Formula & Case & Functional & Remark & Result \\
\hline
two-atom system of uncharged Br and Sn in free space & lowest electronic state found, head-on collision, by centre-of-mass energy & scalar-relativistic LDA & not checked against measurements & minimum internuclear distance at a collision energy of 1 eV 1.871 Å; minimum internuclear distance at a collision energy of 3 eV 1.805 Å; minimum internuclear distance at a collision energy of 10 eV 1.654 Å; minimum internuclear distance at a collision energy of 30 eV 1.441 Å; minimum internuclear distance at a collision energy of 100 eV 1.159 Å; minimum internuclear distance at a collision energy of 300 eV 0.914 Å \\
two-atom system of uncharged Rb and Pd in free space & lowest electronic state found, head-on collision, by centre-of-mass energy & scalar-relativistic r2SCAN & not checked against measurements & minimum internuclear distance at a collision energy of 1 eV 1.921 Å; minimum internuclear distance at a collision energy of 3 eV 1.808 Å; minimum internuclear distance at a collision energy of 10 eV 1.616 Å; minimum internuclear distance at a collision energy of 30 eV 1.397 Å; minimum internuclear distance at a collision energy of 100 eV 1.136 Å; minimum internuclear distance at a collision energy of 300 eV 0.908 Å \\
two-atom system of uncharged Ne and Zn in free space & lowest electronic state found, head-on collision, by centre-of-mass energy & scalar-relativistic MP2 & not checked against measurements & minimum internuclear distance at a collision energy of 1000 eV 0.4182 Å; minimum internuclear distance at a collision energy of 3000 eV 0.2743 Å \\
two-atom system of uncharged N and Co in free space & lowest electronic state found, head-on collision, by centre-of-mass energy & scalar-relativistic r2SCAN & not checked against measurements & minimum internuclear distance at a collision energy of 1000 eV 0.3599 Å; minimum internuclear distance at a collision energy of 3000 eV 0.2235 Å \\
an isolated pair of neutral Ar and Ti atoms & lowest electronic state found, head-on collision, by centre-of-mass energy & scalar-relativistic r2SCAN & not checked against measurements & minimum internuclear distance at a collision energy of 1000 eV 0.4737 Å; minimum internuclear distance at a collision energy of 3000 eV 0.3104 Å \\
an isolated pair of neutral C and P atoms & lowest electronic state found, head-on collision, by centre-of-mass energy & scalar-relativistic Hartree-Fock & not checked against measurements & minimum internuclear distance at a collision energy of 1 eV 1.268 Å; minimum internuclear distance at a collision energy of 3 eV 1.217 Å; minimum internuclear distance at a collision energy of 10 eV 1.106 Å; minimum internuclear distance at a collision energy of 30 eV 0.947 Å; minimum internuclear distance at a collision energy of 100 eV 0.698 Å; minimum internuclear distance at a collision energy of 300 eV 0.4758 Å \\
an isolated pair of neutral Cr and Te atoms & lowest electronic state found, head-on collision, by centre-of-mass energy & scalar-relativistic PBE0 & not checked against measurements & minimum internuclear distance at a collision energy of 1000 eV 0.614 Å; minimum internuclear distance at a collision energy of 3000 eV 0.4354 Å \\
two-atom system of uncharged I and Os in free space & lowest electronic state found, head-on collision, by centre-of-mass energy & scalar-relativistic MP2 & not checked against measurements; lacks spin-orbit coupling, which matters here & minimum internuclear distance at a collision energy of 1 eV 1.992 Å; minimum internuclear distance at a collision energy of 3 eV 1.911 Å; minimum internuclear distance at a collision energy of 10 eV 1.750 Å; minimum internuclear distance at a collision energy of 30 eV 1.541 Å; minimum internuclear distance at a collision energy of 100 eV 1.273 Å \\
an isolated pair of neutral Cr and Lu atoms & lowest electronic state found, head-on collision, by centre-of-mass energy & scalar-relativistic LDA & not checked against measurements & minimum internuclear distance at a collision energy of 1000 eV 0.619 Å; minimum internuclear distance at a collision energy of 3000 eV 0.4471 Å \\
two-atom system of uncharged Ne and Sc in free space & lowest electronic state found, head-on collision, by centre-of-mass energy & scalar-relativistic r2SCAN & not checked against measurements & minimum internuclear distance at a collision energy of 1000 eV 0.3943 Å; minimum internuclear distance at a collision energy of 3000 eV 0.2409 Å \\
two-atom system of uncharged N and P in free space & lowest electronic state found, head-on collision, by centre-of-mass energy & scalar-relativistic ωB97M-V & not checked against measurements & minimum internuclear distance at a collision energy of 1 eV 1.150 Å; minimum internuclear distance at a collision energy of 3 eV 1.121 Å; minimum internuclear distance at a collision energy of 10 eV 1.046 Å; minimum internuclear distance at a collision energy of 30 eV 0.924 Å; minimum internuclear distance at a collision energy of 100 eV 0.722 Å; minimum internuclear distance at a collision energy of 300 eV 0.4932 Å \\
two-atom system of uncharged Fe and Tc in free space & lowest electronic state found, head-on collision, by centre-of-mass energy & scalar-relativistic LDA & not checked against measurements & minimum internuclear distance at a collision energy of 1000 eV 0.597 Å; minimum internuclear distance at a collision energy of 3000 eV 0.418 Å \\
two-atom system of uncharged V and Se in free space & lowest electronic state found, head-on collision, by centre-of-mass energy & scalar-relativistic ωB97M-V & not checked against measurements & minimum internuclear distance at a collision energy of 1 eV 1.703 Å; minimum internuclear distance at a collision energy of 3 eV 1.639 Å; minimum internuclear distance at a collision energy of 10 eV 1.491 Å; minimum internuclear distance at a collision energy of 30 eV 1.290 Å; minimum internuclear distance at a collision energy of 100 eV 1.024 Å; minimum internuclear distance at a collision energy of 300 eV 0.784 Å \\
an isolated pair of neutral He and Ni atoms & lowest electronic state found, head-on collision, by centre-of-mass energy & scalar-relativistic MP2 & not checked against measurements & minimum internuclear distance at a collision energy of 1 eV 1.453 Å; minimum internuclear distance at a collision energy of 10 eV 0.934 Å; minimum internuclear distance at a collision energy of 30 eV 0.741 Å; minimum internuclear distance at a collision energy of 100 eV 0.526 Å; minimum internuclear distance at a collision energy of 300 eV 0.3613 Å; minimum internuclear distance at a collision energy of 1000 eV 0.2213 Å \\
an isolated pair of neutral Ne and Ru atoms & lowest electronic state found, head-on collision, by centre-of-mass energy & scalar-relativistic r2SCAN & not checked against measurements & minimum internuclear distance at a collision energy of 1000 eV 0.4789 Å; minimum internuclear distance at a collision energy of 3000 eV 0.3133 Å \\
two-atom system of uncharged Si and Hg in free space & lowest electronic state found, head-on collision, by centre-of-mass energy & scalar-relativistic Hartree-Fock & not checked against measurements & minimum internuclear distance at a collision energy of 1 eV 2.150 Å; minimum internuclear distance at a collision energy of 3 eV 1.914 Å; minimum internuclear distance at a collision energy of 10 eV 1.625 Å; minimum internuclear distance at a collision energy of 30 eV 1.352 Å; minimum internuclear distance at a collision energy of 100 eV 1.068 Å; minimum internuclear distance at a collision energy of 300 eV 0.829 Å \\